First-principles data

r²SCAN predicts that an In atom (with a share of the trapped electrons; neighbours O at 2.09, 2.12 and 2.16 Å; nearest metal Zn at 3.31 Å; 3.99 Å from the defect) at interstitial H (charge -1; as a hydroxyl; nearest metals Zn at 2.1 Å, Zn at 2.4 Å, In at 2.7 Å, In at 2.8 Å and In at 2.9 Å) in amorphous indium zinc oxide with an atomic In:Zn ratio of 2:1 (remark: a learned potential made the glass; it may ionize in a larger cell; metals trap two of the electrons, and in HSE06 such forms are almost never as stable as charge +1) has a defect-induced increase in the s-electron population of the atom's sphere of 0.18.
r²SCAN+rVV10 on rev-vdW-DF2 geometries gives an ordered monolayer of the carboxylic acid C9H18O2 (R-COOH → RCOO* + ½ H2, R = octyl) on bare WC(0001), ending in W (4.55 molecules per nm², 1 per cell) (remark: not checked against measurements) a bare-surface work function Φ_0 of 5.15 eV.
optB88-vdW//rev-vdW-DF2 predicts that the surface reaction CH2N(ads) → CH2(ads) + N(ads) on ScSi(010) with mixed Sc/Si termination (c < a < b) (remark: the same calculation in rev-vdW-DF2 missed its lab check) has a barrier height from the adsorbed reactant to the transition state of 1.16 eV.
r²SCAN+rVV10//rev-vdW-DF2 gives the reaction CH3OH* → CH2OH* + H* on Rh(111) precovered with 1.9 (MeCp) per nm² (1.57 nm² cell) (remark: the same calculation in rev-vdW-DF2 missed its lab check on clean surfaces' barriers; any barrier to entering the layer is left out; the slab's lower magnetic state isn't used) an E_TS relative to the gas-phase reactant of -0.03 eV.
HSE06 gives yttrium adatom on free-standing single-layer 1T-PtSe2 (remark: the same atoms are lower as another defect; such sites, shapes and spins missed their lab check) a M_tot (spin only, q = +2) of 1 Bohr magnetons, an Y–Se bond length to the nearest neighbor (q = +2) of 2.59 angstrom, a z(Y) − z(outer atomic plane), charge state q = +2 of 1.20 angstrom, an atomic charge of Y by Bader partitioning, total charge +2 of 1.88 e, a M_tot (spin only, q = +1) of 0.0 Bohr magnetons and an Y–Se bond length to the nearest neighbor (q = +1) of 2.62 angstrom.
HSE06 predicts that (V_N + H) near the interface of polar-oriented Al0.25Ga0.75N with overlying Si3N4 (1.2 Å into the amorphous Si3N4 from interface 1, the metal face, (0001), of Al0.25Ga0.75N against Si3N4) (remark: one site in one model; the passivant doesn't stay bonded at the defect; its depth differs with its charge) has an integrated spin density in charge state +4 of 0.00 Bohr magnetons, a shortest bond length of the H atom, to N, charge state +4 of 1.013 angstrom and a net atomic charge on the H atom from IAO population analysis, charge state +4 of 0.28 e.
r²SCAN+rVV10 predicts that the band of the Si-O stretch of OH bonded to Si (the lower in wavenumber of 2 such; one mode per cell) at the reacting site after the step Zn-O-H* + Hf(NMe2)4 → Zn-O-Hf(NMe2)3* + HNMe2 (earlier: ZnMe2 binds at O-H and loses Me as CH4, then H2O replaces the grafted group's Me with OH, releasing CH4) on alpha-cristobalite SiO2 (101) surface carrying 4.9 × 10¹⁴ single silanols/cm² (1.6 nm² cell) (remark: such values missed their lab check in r2SCAN+rVV10; the product may have lower forms) has a band position (harmonic approximation) of 916 cm^-1 and a ν̃_harm with H replaced by ²H of 920 cm^-1.
PBEsol gives a single Ni adatom on Ta(110) under 3% of biaxial compression (remark: not checked against measurements) an E_a for hopping along the fast-diffusion direction of 0.472 eV.
PBEsol ΔSCF on r²SCAN+rVV10 geometries gives a Cl atom (in Cl2P; bonded to P, and to Hf of the surface) of reacted PCl3 (split into Cl2P (on Hf and O) and Cl (on Hf)) on hydroxyl-covered monoclinic HfO2(-111) with OH densities of 2.3 nm⁻² (terminal) and 2.3 nm⁻² (bridging) (coverage 0.76 per nm²) (remark: not checked against measurements; other products may be lower) an E_B(Cl 2p3/2) − E_B(Cl 2p3/2, Cl bonded to P in PCl3 gas) of -2.14 eV.
r²SCAN gives an O atom (neighbours Ga at 1.92 Å (which has 5 O), Zn at 2.02 Å (4 O), In at 2.20 Å (4 O), In at 2.21 Å (6 O); 3.21 Å from the defect) at an O vacancy holding one H (charge -1; as H on metal; the missing O was bonded to 2 In and 2 Zn; nearest metals Zn at 1.8 Å, In at 1.9 Å, In at 1.9 Å, Zn at 2.5 Å and Zn at 3.1 Å) in a-In–Ga–Zn–O with cation ratio In:Ga:Zn = 5:1:6 (remark: not checked against measurements; a learned potential made the glass; the structure isn't a minimum in HSE06; metals trap two of the electrons, and in HSE06 such forms are almost never as stable as charge +1; without the cell's charged background, about 0.2 eV higher per unit of positive charge; with the core hole its sign may differ) an initial-state O 1s core-level binding energy shift relative to the O average in the defect-free film of 0.73 eV and an O 1s BE shift (initial state only, same atom, defective minus pristine) of 0.37 eV.
HSE06 on r²SCAN geometries predicts that a Ga atom (neighbours O at 1.82, 1.90, 1.91 and 2.31 Å; H at 1.64 Å; nearest metal In at 3.02 Å; 1.64 Å from the defect) at an O vacancy holding two H (charge 0; as two H on metals; the missing O was bonded to 1 In, 1 Ga and 1 Zn; nearest metals Ga at 1.7 Å, Zn at 2.0 Å, In at 2.6 Å, Zn at 3.0 Å and In at 3.6 Å) in a-InGaZnO4 at a low density of 5.24 g/cm³ (remark: such values missed their lab check; a learned potential made the glass; includes a lasting rearrangement of the glass) has a NQCC C_Q for Ga-71 of -12.5 MHz and an EFG asymmetry parameter η of 0.59.
r²SCAN ΔSCF predicts that the O atom (of those within 4 Å) whose 1s level changes most at an O vacancy holding one H (charge -1; with two electrons trapped on metals) in a-In–Ga–Zn–O with cation ratio In:Ga:Zn = 4:1:1 (remark: not checked against measurements; a learned potential made the glass; without the cell's charged background, about 0.2 eV higher per unit of positive charge; most sites may ionize in a larger cell; some sites aren't minima in HSE06; some sites include a lasting rearrangement of the glass; most sites are probably less stable than at charge +1) has an O 1s XPS binding-energy shift from the element's average in the defect-free film (mean over the 3 sites 4-fold coordinated by In) of -0.36 eV.
PBEsol on r²SCAN+rVV10 geometries predicts that a shorted capacitor of polar (Pca21) Hf0.5Zr0.5O2 (001) between Mo(110) electrodes (8 cation planes thick, ordered alloy, bcc Mo strained to fit the film, abrupt single-domain model, polarization counted from cubic fluorite, with 1/6 O removed for each outermost cation at its top interface, polarized toward the top interface) (remark: not checked against measurements) has an out-of-plane electric field in the film (negative when opposite to the polarization) of 0.3 MV/cm.
r²SCAN predicts that an H atom (neighbours Zn at 1.76 Å (which has 3 O), Ga at 1.80 Å (3 O); nearest O at 2.64 and 2.67 Å) at an O vacancy holding one H (charge 0; as H on metal; the missing O was bonded to 2 Ga and 1 Zn; nearest metals Ga at 1.8 Å, Zn at 2.0 Å, Ga at 2.4 Å, Ga at 2.6 Å and Zn at 3.2 Å) in amorphous Ga-Zn oxide (Ga:Zn = 2:1) (remark: not checked against measurements; a learned potential made the glass; it may ionize in a larger cell; this form is never the stable one in HSE06) has a ¹H isotropic hyperfine parameter a of 105 MHz, a smallest-magnitude principal value of the ¹H hyperfine tensor of 99.0 MHz, an A_mid(¹H) (hyperfine principal value of intermediate magnitude) of 100 MHz and a principal value of A(¹H) with the largest magnitude of 115 MHz.
TASK on r²SCAN+rVV10 geometries gives 2H-stacked WS2 (P63/mmc) in which zirconium substitutes for 4.17% of the tungsten atoms (impurity density 7.7×10²⁰ cm⁻³) (bulk layered crystal, periodic array of neutral dopants, at the undoped r2SCAN+rVV10 lattice, no spin-orbit coupling) (remark: not checked against measurements; its carriers just fill a band of the ordered array, and might be free in a random alloy) an E_V(doped) − E_V(undoped) with the host cores aligned of 0.156 eV, a band-unfolding weight of the VBM state of 87 %, an atom-projected weight of Zr at the valence band edge E_V of 3.6 %, an energy shift of the bottom of the conduction band on doping, with the cores of the host atoms lined up of 0.040 eV, a Bloch spectral weight of the CB edge of 94 % and a Zr-projected weight of the conduction-band edge of 0.4 %.
TASK on r²SCAN geometries gives diamond (Fd-3m) with Si on 0.781% of the C sites (1.4×10²¹ cm⁻³) (periodic array of neutral dopants, at the undoped r2SCAN lattice, no spin-orbit coupling) (remark: not checked against measurements) a calculated undoped host band gap of 4.302 eV and a calculated gap between occupied and unoccupied bands of the doped supercell at the sampled k-points of 4.190 eV.
binary-encounter-Bethe (BEB) theory on G0W0 levels//ωB97X-D3(BJ) predicts that gaseous Ir(EtCp)(CO) (name: carbonyl(ethylcyclopentadienyl)iridium) (remark: not checked against measurements; a ground state's spin is unsure) has a total ionization cross section at an incident electron energy of 8 eV of 0.238 Å², a total ionization cross section at an incident electron energy of 10 eV of 1.33 Å², a total ionization cross section at an incident electron energy of 12 eV of 2.96 Å², a total ionization cross section at an incident electron energy of 15 eV of 5.88 Å², a total ionization cross section at an incident electron energy of 20 eV of 11.8 Å² and a total ionization cross section at an incident electron energy of 30 eV of 20.2 Å².
HSE06 gives an O dangling bond (backed by one Si) with added H near the interface of SiO2 on 3C-SiC(001) (3.6 Å into the amorphous SiO2 from interface 1) (remark: one site in one model; a lower structure may be missing; this method missed its lab check) a binding energy of H relative to a free H atom (positive if bound), charge state 0 before and after binding of 5.54 eV, a binding energy (positive if bound) relative to a free H atom (Fermi level at the VBM of 3C-SiC) of 5.54 eV and a binding energy (positive if bound) relative to a free H atom (Fermi level at mid-gap of 3C-SiC) of 5.54 eV.
RPBE gives an O vacancy near the interface of amorphous Al2O3 on monolayer MoS2 (6.2 Å into the amorphous Al2O3 from interface 1, total charge 0, reaction: the O vacancy + H2 → 2 H on its cations) (remark: one path at one site in one model; may include a change elsewhere in the stack; the H2 is bound to the site; not checked against measurements) an energy change of the reaction (products minus reactants) of -2.50 eV.
r²SCAN+rVV10 predicts that a neutral S atom on Si's site in H-covered Si(001)-2×1, strained by −1.5% in its plane (2.29 nm² cell) (remark: the dopant has lost some of that site's bonds) has an average S–host bond length for S in the second atomic layer of 2.29 angstrom.
RPBE//r²SCAN+rVV10 predicts that initially bare Al(100), after adsorbing 12.6 S per nm² (1.27 nm² cell) (remark: a rebuilt layer, which a real surface needn't reach; r2SCAN+rVV10 missed its lab check on level shifts) has a work function of 5.01 eV and a work function shift with respect to the unmodified surface of 0.77 eV.
r²SCAN gives an O vacancy holding one H in amorphous Ga-Sn oxide (Ga:Sn = 1:1) (6 sampled sites that can trap electrons, Fermi level at the conduction band minimum) (remark: a learned potential made the glass; not checked against measurements) a proportion of sites with equilibrium charge state +1 of 100 %.
r²SCAN + Landauer transport gives the (11-28) twin GB in TaN (WC prototype) (remark: this method missed its lab check on pure metals' clean boundaries; sensitive to the cell, as the crystal has few channels) an AR of 61.7 fΩ m², an average electron reflection coefficient of 59.7 % and a Landauer–Büttiker conductance per unit area of 0.009682 ×10¹⁵ S/m².
HSE06 predicts that W on Al's site in wurtzite AlN (P63mc) (charge +2, spin 1/2, about Cs symmetry, nucleus: Al with 4 N at 1.87 to 1.96 Å, 3.23 Å from the atom with the most spin) has a ²⁷Al nuclear quadrupole coupling constant (NQCC) of 6.26 MHz, an EFG asymmetry parameter η of 0.19, a spin-up minus spin-down electron count in the atom's Voronoi cell of 0.012 electrons, a local s-channel spin population (PAW-sphere projection) of 0.003 electrons, an atomic p spin population ρ_p (PAW sphere) of 0.006 electrons and a d-projected spin magnetization within the atom's PAW sphere of 0.002 electrons.
r²SCAN ΔSCF on r²SCAN+rVV10 geometries gives a surface O atom (bonded to 2 Sn, and to In of the adsorbate; 0.7 Å below the adsorbate-free surface's top heavy atom) beside the adsorbed product of the step O-InMe2* + H2O → O-InMe(OH)* + CH4 (earlier: InMe3 binds at O-H and loses Me as CH4) on hydroxylated rutile SnO2(110) slab, 4.7 terminal OH and 4.7 μ-OH per nm² (coverage 0.78 per nm²) (remark: its lab check passed, but had no case like this; the product may have lower forms) an O 1s binding energy (referenced to the vacuum level of the adsorbate-free surface, calibrated to one measured line) of 536.13 eV, a XPS chemical shift of O 1s from the substrate component of 0.13 eV, an initial-state component of the O 1s binding energy shift with respect to the substrate line of 0.03 eV and an O 1s core-level shift from the substrate line (final-state part only) of 0.10 eV.
r²SCAN with HSE06 band edges predicts that Ag on the Pb site in tetragonal PbTiO3 (with the pure elements as reservoirs) (remark: not checked against measurements) has an E_form (E_F at midgap) of 2.07 eV and a preferred defect charge q with the electron chemical potential at mid-gap of -1 e.
r²SCAN+rVV10 predicts that a 5-atom Ti cluster on clean beta-phase Mo2N(001) (lowest form found, unreacted with the surface) (remark: this method missed its lab check; rests on an intact structure that is metastable against reacting with the surface; the slab's magnetism may be an artefact) has an E_b/n relative to isolated adatoms (positive = attractive) of 0.53 eV and a single-atom removal energy, referenced to an isolated adatom on the surface of 0.45 eV.
HSE06 predicts that a native Ga interstitial next to N on the O site in monoclinic Ga2O3 (charge +1, spin 1/2, on the O site with 3 Ga at a mean 1.87 Å, about Cs symmetry, nucleus: O with 4 Ga at 1.95 to 2.06 Å, 1.95 Å from the atom with the most spin, mean of 2 alike) (remark: this charge is never the stable one) has an isotropic hyperfine parameter a for ¹⁷O of -78.1 MHz, a ¹⁷O anisotropic HFCC A_aniso (A∥ = A_iso + 2A_aniso) of -11.3 MHz, a quadrupolar coupling constant χ of oxygen-17 of -1.14 MHz, an EFG asymmetry parameter η of 0.78, a spin-up minus spin-down electron count in the atom's Voronoi cell of 0.075 electrons and a local s-channel spin population (PAW-sphere projection) of 0.009 electrons.
DD-r²SCAN gives an interstitial Ni atom next to Ga at a substitutional site in Si-I (in its lowest form at each charge) a P_min (q = 0), lowest principal value of the elastic dipole tensor P_ij (P > 0 for expansion) of 1.8 eV, a middle principal value of the elastic dipole tensor P_ij at q = 0 (positive = expands the crystal) of 5.9 eV and a largest principal value of the elastic dipole tensor in charge state 0 (positive for lattice expansion) of 9.1 eV.
optB88-vdW//rev-vdW-DF2 predicts that WCl5* dissociation to WCl4* + Cl* on the (112) face of Si-terminated tetragonal WSi2 carrying 4.8 CH3 per nm² (1.24 nm² cell) (remark: the same calculation in rev-vdW-DF2 missed its lab check on clean surfaces' barriers; the surface itself rearranges; the layer rearranges into a higher form than its reference, and a lower one may exist; getting through the layer probably has a higher barrier) has an E_TS relative to the gas-phase reactant of -0.08 eV.
TASK on r²SCAN geometries predicts that S-doped GaSb (F-43m, 6.25% of Sb sites substituted, 1.1×10²¹ cm⁻³) (periodic array of neutral dopants, at the undoped r2SCAN+rVV10 lattice, no spin-orbit coupling) (remark: the same calculation in HSE06 missed its lab check) has a Burstein–Moss shift of the undoped host at the same electron concentration in the rigid-band approximation of 0.775 eV, a rigid-band electron optical effective mass of the undoped host at equal carrier density of 0.204 m_0 and an unscreened ħω_p (undoped host, rigid bands, same electron concentration) of 2.73 eV.
ωB97M-V//ωB97X-D3(BJ) gives the protolytic elimination of HF from MoF6 + HBr to form MoBrF5 in the gas phase (remark: this method missed its lab check on activation energies; part of the path wasn't followed, so the barrier may be higher) a ΔH‡ (298 K, singlet path, vs. separated reactants) of 94.6 kJ/mol.